Calculated properties

| Crystal | Space group | Functional | Result |
|---|---|---|---|
| Al2Mo3Ge4 | C2 | r2SCAN | unscreened plasma energy of free electrons 2.43 eV; least unscreened plasma energy over polarisations 2.07 eV; lowest plasmon 20.12 eV; sunlight absorbed by an opaque piece 52 %; daylight through a 10 nm film 20 %; width of hyperbolic range 0.00 eV |
| Ca2Pt3InAl4 | P-4m2 | r2SCAN | unscreened plasma energy of free electrons 5.16 eV; least unscreened plasma energy over polarisations 3.58 eV; lowest plasmon 13.96 eV; plasmonic quality −ε1/ε2 at 633 nm 0.81; sunlight absorbed by an opaque piece 31 %; daylight through a 10 nm film 32 % |